According to HSE06 hybrid DFT, H_i near the a-ZrO2/a-Al2O3 interface (1.7 Å into the amorphous Al2O3 from interface 1, bonded to 1 O at charge +1, bonded to 1 Al at charge -1) (remark: one site in one model; shallow levels aren't counted) has a stable charge state at the VBM of amorphous ZrO2 of 1 e and an equilibrium charge state at EF = EC in a-ZrO2 of -1 e. At the HISS level, V_O near the a-ZrO2/a-SiO2 interface (3.1 Å into the amorphous SiO2 from interface 1, at a site bonded to 2 Si) (remark: one site in one model; shallow levels aren't counted) shows a stable charge state at the VBM of amorphous ZrO2 of 2 e and an equilibrium charge state at EF = EC in a-ZrO2 of 0.00 e.